Calculations on a (010) film of MgCdZnTe3 (about 9 Å thick (on the ordered crystal's own axes), with Se for the outermost Te) with HISS yield an ionization potential of 6.40 eV. Calculations on the (11-20) surface of RbTlZn2Sb2 (P-3m1) (4.5 Å film) with HSE06 hybrid DFT yield an ionization potential of 4.33 eV.